We ran HSE06 on Fe on Ga's site next to interstitial Li in wurtzite GaN (space group P63mc) (charge 0, spin 2, about Cs symmetry, nucleus: Ga with 4 N at 1.91 to 1.96 Å, 3.06 Å from the atom with the most spin, mean of 2 alike) (remark: the isotropic part lacks core polarization) and found that its isotropic hf interaction constant a of ⁶⁹Ga is 9.43 MHz and its anisotropic part (A∥ − a$_{iso}$)/2 of the ⁶⁹Ga hyperfine interaction is 0.72 MHz. When the reactant complex of the gas-phase abstraction Rh(EtCp)(cod) + CH3 → Rh(cyclo[C(CH2CH2)CHCHCHCH])(cod) + CH4 (doublet; cod: 1,5-cyclooctadiene) is calculated with PBE0-D3(BJ)//ωB97X-D3(BJ) (remark: not checked against measurements), the 298 K enthalpy referenced to the isolated reactants is -4.1 kJ mol⁻¹. We ran HSE06 + one-dimensional multiphonon theory on Mg-site Co (Co$_\text{Mg}$) in magnesium oxide (MgO) (net spin 3 μB at charge 0 and 2 μB at charge -1) (remark: other routes probably dominate; such values missed their lab check badly, and real capture can be far faster) and found that its σ$_n$ (direct multiphonon, 300 K, q = 0) is 1.2e-19 cm², its σ$_n$ (direct multiphonon, 150 K, q = 0) is 1.7e-19 cm², its σ$_n$ (direct multiphonon, 450 K, q = 0) is 9.4e-20 cm², its direct multiphonon rate coefficient for electron capture at T = 300 K into the defect with initial charge q = 0 is 2.3e-12 cm³/s and its activation energy of the electron capture cross-section near 300 K, charge state 0 is -0.01 eV. We ran PBEsol on the band of the rock of NH2 bonded to Si (the lower in wavenumber of 2 such; 2 modes per cell) at the reacting site after the step N-H* + MoF6 → N-MoF5* + HF on β-Si3N4(0001) with 6.0 NH2 and 6.0 NH per nm² (1.5 nm² cell) (remark: not checked against measurements; other bonds also changed, which the equation doesn't show; the product may have lower forms) and found that its IR intensity per cell with the field normal to the surface is 2.4 km/mol. When a shorted capacitor of polar (Pca21) ZrO2 (001) between Mo(110) electrodes (8 cation planes thick, bcc Mo strained to fit the film, abrupt single-domain model, polarization counted from cubic fluorite, with 1/2 O removed for each outermost cation at its top interface, polarized away from the top interface, planes counted from the interface that the polarization points away from) is calculated with r²SCAN+rVV10 (remark: not checked against measurements), the mean QTAIM charge of the cations in cation plane 1 is 2.31 e, the mean QTAIM charge of the cations in cation plane 2 is 2.68 e, the mean QTAIM charge of the cations in cation plane 3 is 2.68 e, the mean QTAIM charge of the cations in cation plane 4 is 2.68 e, the mean QTAIM charge of the cations in cation plane 5 is 2.68 e and the mean QTAIM charge of the cations in cation plane 6 is 2.68 e. We ran HSE06 ΔSCF on r²SCAN+rVV10 geometries on a surface O atom (bonded to 2 Zr, and to Ta of the adsorbate; 0.1 Å above the adsorbate-free surface's top heavy atom) beside intact adsorbed Ta(NMe2)5 on bare ($\bar{1}$11) surface of monoclinic ZrO$_2$ (coverage 0.75 per nm²) (remark: its lab check passed, but had no case like this; partly dissociated, with a bond stretched by over 18%) and found that its BE(O 1s) relative to E$_{vac}$ of the surface prior to adsorption (single-line experimental calibration) is 534.98 eV and its O 1s relative binding energy (substrate line set to zero) is -0.19 eV. When Au on a lattice site next to interstitial vanadium in silicon (Si) (in its lowest form at each charge) is calculated with r2SCAN (remark: the spin is unsure), the relaxation volume in charge state +1 with the Fermi level at the valence band maximum is 9.5 Å3, the relaxation volume (charge state +1, electron reservoir at the CBM) is 6.7 Å3, the biaxial strain coefficient of the defect formation energy ((001) plane, tensile positive), lowest value over all orientations, charge state +1, Fermi energy at the valence-band edge is -121 meV/%, the maximum dE_f/dε over defect orientations for biaxial tensile strain in the (001) plane, q = +1, E$_F$ at the VBM is 22 meV/%, the strain sensitivity of the defect formation energy under [110] uniaxial tensile stress, signed minimum over orientations (q = +1, Fermi level at VBM) is -57 meV/% and the formation energy change per unit tensile strain under [110] uniaxial stress, highest value over orientations, q = +1, E$_F$ at the valence band maximum is 11 meV/%. We ran r2SCAN on an O atom (bonded to 3 In and 1 Zn; 1.61 Å from the defect) at interstitial H (charge -1; as a hydroxyl; nearest metals In at 2.3 Å, In at 2.5 Å, Zn at 2.5 Å, Zn at 2.6 Å and Zn at 2.7 Å) in a-InGaZnO (In:Ga:Zn = 2:1:3) (remark: not checked against measurements; a learned potential made the glass; metals trap two of the electrons, and in HSE06 such forms are almost never as stable as charge +1; without the cell's charged background, about 0.2 eV higher per unit of positive charge; with the core hole its sign may differ) and found that its initial-state O 1s core-level binding energy shift relative to the O average in the defect-free film is 0.02 eV and its defect-induced initial-state shift in the O 1s binding energy of the same atom is -0.14 eV. When an In atom (bonded to 6 O at 2.11 to 2.41 Å) in amorphous oxide of In and Ga in the atomic ratio 3:1 (defect-free, quenched sample 8) is calculated with HSE06 on r²SCAN geometries (remark: such values missed their lab check, which had only other elements; a learned potential made the glass), the ¹¹⁵In nuclear quadrupole coupling constant (C_Q) is -145 MHz. We ran r²SCAN+rVV10 on the band of the skeletal bend at N bonded to two C and two Ru (mixed with the Ru-C stretch of CH2 bonded to N and Ru; one mode per cell) at the reacting site after the step NMe2* → MeN=CH2* + H* (earlier: NMe2 is adsorbed alone) on bare Ru(0001) surface (1.0 nm² cell) (remark: such values missed their lab check in r2SCAN+rVV10; the product may have lower forms) and found that its harmonic wavenumber is 581 cm^-1 and its harmonic vibrational frequency upon H-to-D isotopic substitution is 502 cm^-1. We ran HSE06 on the Ga-O pair (Ga$_\text{Si}$–O$_\text{i}$) in 4H-silicon carbide (in its lowest form at each charge) (remark: not checked against measurements) and found that its relaxation volume in charge state 0 is 14.4 Å3, its slope of the defect formation energy versus biaxial strain in the (001) plane (tensile positive) for charge state 0 is -312 meV/%, its lowest slope of formation energy vs. tensile strain among defect orientations, uniaxial stress along [100], charge 0 is -149 meV/% and its dE_f/dε for uniaxial stress ∥ [100] (ε > 0 in tension, q = 0, max. over orientations) is -73 meV/%. We ran r²SCAN on HSE06 geometries on the vacancy-H pair (V$_\text{Ge}$–H$_\text{i}$) in germanium (Ge) (at the measured lattice, charge -2, spin 1/2, about Cs symmetry, nucleus: Ge with 4 Ge at 2.46 to 2.52 Å, 4.47 Å from the atom with the most spin, mean of 2 alike) (remark: probably depends on the cell's size; sensitive to the k-mesh; the isotropic part lacks core polarization) and found that its isotropic ⁷³Ge hyperfine constant is -6.61 MHz and its ⁷³Ge dipolar hyperfine constant T (A∥ = a$_{iso}$ + 2T) is -0.86 MHz. We ran LAK on r²SCAN geometries on an O atom (bonded to 4 In; 3.68 Å from the defect) at an O vacancy holding two H (charge +2; as one H on metal and a hydroxyl; the missing O was bonded to 4 In; nearest metals In at 2.0 Å, In at 2.3 Å, In at 2.4 Å, In at 2.9 Å and In at 4.0 Å) in In$_2$O$_3$ with an amorphous structure (remark: such values missed their lab check; a learned potential made the glass) and found that its ¹⁷O quadrupole coupling C_Q (eQV_zz/h) is 3.16 MHz. When a Hf atom (bonded to 1 H at 1.98 Å and 6 O at 2.06 to 2.29 Å; bonded to the added H; 2.7 Å into the monoclinic HfO2(010) from the electrode's outer plane) at interstitial H (1.6 Å into the monoclinic HfO2(010) from the electrode's outer plane) in a stack of monoclinic HfO2(010) between Mo(110) electrodes with 5.6 more O per nm² is calculated with PBEsol ΔSCF on r²SCAN geometries (remark: atoms' shifts narrowly missed their lab check; one small model of the interface; the oxide's binding energies are probably too high), the offset of the solid's Fermi-referenced Hf 4f binding energy from the vacuum-referenced Hf 4f ionization energy of gaseous HfF$_4$ is -9.02 eV. We ran rev-vdW-DF2 on the band of the Mo-O stretch of O bonded to Mo and Ti (mixed with the symmetric Mo-O stretch of O bonded to Mo and two Ti; one mode per cell) at the reacting site after the step MoO2Cl2 → MoO2Cl* + Cl* on bare rutile TiO2(110) (1.1 nm² cell) (remark: the product may have lower forms) and found that its bond length averaged over the stretching bonds is 1.830 Å. We ran r²SCAN on r²SCAN+rVV10 geometries on a free-standing (001) film of 6 cation layers cut from monoclinic (P21/c) ZrO2 (2×1 cell, bare, doped with 2 Al for Zr and 1 O vacancy per 54 Å² cell, dopants in the second cation layer) (remark: the same calculation in r2SCAN+rVV10 missed its lab check; the doped film is only metastable with the dopants in the middle) and found that its E$_{seg}$ (referenced to the film center, negative if favorable) is -0.385 eV per Al. When the Al-Zr pair (Al$_\text{Si}$–Zr$_\text{Si}$) in alpha-quartz silica (net spin 1 μB at charge 0 and 0 μB at charge -1) is calculated with r2SCAN (remark: the pair isn't bound at some charges; from an extrapolated curve; such values missed their lab check), the reorganisation energy λ for q = 0, starting at the q = -1 equilibrium geometry is 0.69 eV and the Huang-Rhys parameter for charge state 0, from the relaxed geometry of charge state -1 is 18. When an O atom (bonded to 1 In and 2 Ga; 2.74 Å from the defect) at an O vacancy (charge 0; the missing O was bonded to 2 In and 2 Ga; nearest metals Ga at 1.7 Å, Ga at 1.8 Å, In at 2.0 Å, In at 2.4 Å and In at 3.5 Å) in amorphous In-Ga-Zn oxide (In:Ga:Zn = 3:2:1) is calculated with LAK on r²SCAN geometries (remark: such values missed their lab check; a learned potential made the glass; includes a lasting rearrangement of the glass), the ¹⁷O quadrupole coupling C_Q (eQV_zz/h) is 4.55 MHz. When the aqueous cleavage of the Si-Si bond of SiF3-SiH2CH3 (a cluster model of carbon-doped silicon) by F⁻ (3 further explicit waters, etchant at 1 mol/L, associative path) is calculated with ωB97M-V/C-PCM//B3LYP-D4 (remark: this method missed its lab check), the relative free energy ΔG of the adduct IM1 at 25 °C (separated reactants taken as zero) is -19.1 kJ mol⁻¹, the ΔG$_{TS2}$ relative to the free reactants (Si-O bond forming, T = 25 °C) is 0.3 kJ mol⁻¹, the Gibbs energy ΔG of the 2nd intermediate (addition complex) relative to the infinitely separated reactants at 25 °C is -1.0 kJ mol⁻¹, the Gibbs energy of the third transition state relative to the separated reactants (Si-Si breaks and H transfer, 25 °C) is 75.1 kJ/mol and the ΔG of the product complex vs. separated reactants (25 °C) is -140.3 kJ mol⁻¹. We ran RPBE-D3//r²SCAN+rVV10 on acetylacetone (enol) adsorbed on AlN(10-10), with one NH2 on each top Al and one H on each top N (coverage 1.08 per nm², reacted: split into C5H7O2 (unbound) and H (on N), 1 O-H bond opened) (remark: not checked against measurements; other products may be lower) and found that its energy change on reactive adsorption of the gas-phase molecule (negative if exothermic) is -1.22 eV. We ran rev-vdW-DF2 on r²SCAN+rVV10 geometries on the reaction Si-O + H2S → Si-SH + H-O of one molecule with one Si-O bond in organosilica glass (SiCOH) with equimolar CH3 and Si (model composition Si$_{22}$C$_{22}$O$_{33}$H$_{66}$) (at one 1.62 Å bond picked as typical, with the attacked Si bonded to 3 O and 1 C, and the leaving O to 2 Si at an angle of 148° to the bond) (remark: the same calculation in r2SCAN+rVV10 missed its lab check on reaction energies; the glass is a bond-switching model) and found that its ΔE$_r$ with respect to the isolated gas molecule and the empty glass host (exothermic if < 0) is 0.81 eV. We ran r²SCAN+rVV10 on a 6-atom Pd cluster on TiN(111) terminated by a complete F layer at the positions of the next N layer (lowest form found, unreacted with the surface) (remark: this method missed its lab check; rests on an intact structure that is metastable against reacting with the surface; this method wrongly makes the bulk metal magnetic; an idealized termination) and found that its energy per metal atom referenced to the bulk phase of the metal is 2.10 eV. We ran ωB97M-V//ωB97X-D3(BJ) on the silyl-transfer reaction VOCl$_3$ + Si$_2$Cl$_6$ → VO(SiCl$_3$)Cl$_2$ + SiCl$_4$ in the gas phase and found that its Eckart-barrier tunneling enhancement factor at the highest saddle point at 100 °C is 1, its Eckart-barrier tunneling enhancement factor at the highest saddle point at 200 °C is 1, its Eckart-barrier tunneling enhancement factor at the highest saddle point at 300 °C is 1 and its Eckart-barrier tunneling enhancement factor at the highest saddle point at 400 °C is 1. We ran r2SCAN on an O atom (bonded to 2 Ga and 1 Zn; 3.36 Å from the defect) at an O vacancy holding one H (charge -1; as H on metal; the missing O was bonded to 3 Ga; nearest metals Ga at 1.6 Å, Ga at 2.1 Å, Ga at 2.2 Å, Zn at 3.2 Å and Ga at 3.6 Å) in amorphous Ga-Zn oxide (Ga:Zn = 5:1) (remark: not checked against measurements; a learned potential made the glass; metals trap two of the electrons; without the cell's charged background, about 0.2 eV higher per unit of positive charge; with the core hole its sign may differ) and found that its initial-state O 1s core-level binding energy shift relative to the O average in the defect-free film is -0.35 eV and its defect-induced initial-state shift in the O 1s binding energy of the same atom is -0.32 eV. We ran DLPNO-CCSD(T)/CBS//B3LYP-D4 plus ωB97M-V/SMD solvation on the Si–H bond-breaking reaction of the model silicon cluster SiH(SiH$_3$)F-H with HF$_2$⁻ in water (3 further explicit waters, etchant at 1 mol/L, associative path) (remark: this method missed its lab check) and found that its effective activation Gibbs energy at 25 °C (maximum rise above the lowest preceding minimum, reactants included) is 60.9 kJ mol⁻¹ and its log10 of the per-bond transition state theory rate in s⁻¹ at 25 °C in 1 M etchant is 2.1. We ran B2GP-PLYP-D3(BJ)//ωB97X-D3(BJ) on the gas-phase ion-pair formation e⁻ + V(NtBu)F3 → VF3⁻ + NtBu⁺ (rearranged) + e⁻ (remark: not checked against measurements) and found that its thermochemical reaction threshold ΔE(0 K) is 8.96 eV. We ran G0W0@ωB97X-D3(BJ)//ωB97X-D3(BJ) on gaseous CF3COOH (name: trifluoroacetic acid) and found that its E$_B$ of occupied level 7 (numbered from the HOMO, degenerate levels grouped) is 17.5 eV, its E$_B$ of occupied level 8 (numbered from the HOMO, degenerate levels grouped) is 17.5 eV and its E$_B$ of occupied level 9 (numbered from the HOMO, degenerate levels grouped) is 18.1 eV. We ran r²SCAN ΔSCF on the Li-S pair (Li$_\text{Ga}$–S$_\text{O}$) in beta-gallium oxide (charge +2, on the Ga site with 6 O at 1.94 to 2.07 Å and the O site with 4 Ga at 1.87 to 2.07 Å, atom: Li with 4 O at 1.78 to 2.12 Å, 1 S at 2.30 Å and 2 Ga at 2.58 Å, part of the defect) (remark: such values missed their lab check, which had only other elements) and found that its Li 1s core-level binding energy shift relative to substitutional Li on the Ga site in charge state -2 is 1.45 eV, its initial-state contribution to the Li 1s core-level shift relative to substitutional Li on the Ga site in charge state -2 is 1.88 eV and its final-state contribution to the Li 1s core-level shift relative to Li on the Ga site in charge state -2 is -0.43 eV. We ran r²SCAN on r²SCAN+rVV10 geometries on a surface O atom (bonded to 3 Hf, and to Co of the adsorbate; 1.2 Å below the adsorbate-free surface's top heavy atom) beside the adsorbed product of the step Co(CO)3(NO) → Co(CO)2(NO)* + CO on hydroxylated monoclinic HfO2(-111), with 2.3 terminal OH and 2.3 bridging OH per nm² (coverage 0.76 per nm²) (remark: the product may have lower forms; less sure, as electrons probably drifted into a level that the hole pulls down) and found that its final-state Bader charge of O, including the core-hole charge is -0.82 e. When a Ga atom (bonded to 5 O; to 4 O without the defect; 2.76 Å from the defect) at an O vacancy (charge +2; the missing O was bonded to 3 Ga; nearest metals Ga at 1.9 Å, Ga at 2.2 Å, Ga at 2.8 Å, Ga at 3.0 Å and Ga at 3.3 Å) in amorphous oxide of In and Ga in the atomic ratio 1:5 is calculated with r2SCAN (remark: such values missed their lab check; a learned potential made the glass; includes a lasting rearrangement of the glass), the C_Q(⁷¹Ga) is 27.5 MHz and the asymmetry parameter η of the electric field gradient tensor is 0.62. When an O atom (bonded to 2 In and 2 Ga; 3.97 Å from the defect) at interstitial H (charge -1; as H on metal; nearest metals Zn at 1.7 Å, Zn at 2.0 Å, In at 2.4 Å, In at 2.8 Å and Ga at 3.6 Å) in a-InGaZnO (In:Ga:Zn = 2:3:1) is calculated with r2SCAN (remark: such values missed their lab check; a learned potential made the glass; usually not the lowest form at this charge; includes a lasting rearrangement of the glass), the ¹⁷O quadrupole coupling C_Q (eQV_zz/h) is 4.02 MHz and the asymmetry parameter η of the electric field gradient tensor is 0.75. We ran a mean-field microkinetic model on RPBE//rev-vdW-DF2 (worse than guessing on published processes) on thermal Cu ALD on Cu(111) using Cu(P(CH$_3$)$_3$)(acac) followed by SiH$_4$ (doses: 10 Pa for 2 s then 100 Pa for 10 s, with 5 s purges, acac: acetylacetonate) (remark: this model missed its lab check; the model has no sink for the precursor's carbon, so any that stays limits growth; no growth of Cu, with solid Cu15Si4 favoured; that may be false, as this functional puts deposition too far uphill) and found that its net Cu deposition per ALD cycle at 100 °C is 0.00 atoms/nm².